GaSiO2 [P-6m2]
functional: r2SCAN meta-GGA
theoretical density: 2.95 g/cm^3
energy above the convex hull of competing phases: 160 meV per atom
cohesive energy: 5.40 eV atom⁻¹
Fermi-level density of states: 0.14 per eV per atom

Sr2Co2N3 [Pmmm]
functional: r2SCAN meta-GGA
remark: the magnetic order is undecided
site magnetic moment (max.): 1.39 μ_B
μ_0M_s: 0.00 T
abs((N_↑ − N_↓)/(N_↑ + N_↓)) at EF: 0.00 %
lowest energy among non-FM spin configurations, referenced to FM: -205.3 meV per magnetic atom

KV(HPO₃)₂ [Cmc2₁, No. 36]
functional: r2SCAN+U
remark: the magnetic order is undecided
net magnetic moment μ: 0.17 μ_B/atom

EuYBiAuO₆ [P1, No. 1]
functional: r2SCAN meta-GGA
formation energy from the elements: -2.15 eV atom⁻¹

FeGe₄As [P3m1, No. 156]
functional: r2SCAN meta-GGA
bulk modulus K: 68 GPa

LiFeSe₂ [P-42m, No. 111]
functional: r2SCAN+rVV10
theoretical E_gap: 1.38 eV

Ga(HF₂)F₂ [Cc, No. 9]
functional: r2SCAN+rVV10
theoretical density: 4.11 g/cm^3
energy above the convex hull of competing phases: 44 meV per atom
cohesive energy: 3.96 eV atom⁻¹

CdInSnMoO₆ [R3, No. 146], start: HSE06
functional: spin-polarised G₀W₀@HSE06
height of the lowest empty d state above the conduction band bottom from one-shot GW on top of HSE06: 2.01 eV

NaCrP₂S₆ [Fdd2, No. 43]
functional: a test of r2SCAN's magnetic order (no splitting calculated)
HSE06-calculated average altermagnetic (AM) splitting of opposite-spin bands: 0.000 eV

YAlSiO₅ [P2₁/c, No. 14]
functional: r2SCAN meta-GGA
volume per atom: 13.4 Å^3/atom

SrGe₂VO₆ [C2/c, No. 15], start: HSE06
functional: DFT (HSE06)
Eg (HSE06 starting point for G₀W₀): 1.69 eV

Rh4SbTe3 [P1]
functional: r2SCAN meta-GGA
theoretical density: 9.38 g/cm^3
energy above the convex hull of competing phases: 20 meV per atom
cohesive energy: 4.30 eV atom⁻¹
Fermi-level density of states: 0.40 per eV per atom